First-principles data

crystal & space group & case & method & ε$_{zz}$ (z normal to the (100) plane) [%] \\
\hline
Ag$_{2}$Zn & I4/mmm, no. 139 & +1.2% biaxial strain parallel to (100) & DFT-r2SCAN & -1.729 \\